First-principles data

crystal, space group, case, theory, remark, result
MgZnSSe (11-20), P3m1, slab thickness = 10.0 Å, HSE06@PBE, -, computed band gap 3.5 eV
TiNiGeSi (100), Pmn2₁, slab thickness = 7.6 Å, DFT (PBE), doubtful: it includes the strain energy of another functional's geometry, surface energy 1.1 J/m2
In₂CS (11-20), P3m1, slab thickness = 5.7 Å, DFT (PBEsol), -, ionization energy 4.8 eV
Co3ZnF8, P2/m, -, PBE+U, -, largest spin moment on one atom 2.828 μB
Cd₃F₂Br₄ (100), I4/mmm, slab thickness = 4.1 Å, SevenNet-l3i5+D3(BJ) (machine-learned potential), -, surface energy 0.3 J/m2
Sc3In2N5, Immm, "neutral In-on-Sc antisite (site 2 of 2), 30-atom cell", DFT (PBEsol), -, mean outward shift of the defect site's first shell of neighbours 0.062 Å; largest shift of a host atom 0.080 Å
Janus SnSSe, -, "two-dimensional crystal, 4L", PBE+D3(BJ), doubtful, ionization energy 6.4 eV
ordered K₀.₅Na₀.₅H (110), P4/mmm, slab thickness = 12.8 Å, rSCAN, -, electron affinity 0.8 eV